With LDA+U, we obtain for H4MgZnO4 (space group C2/m, no. 12) a computed band-gap energy of 3.54 eV.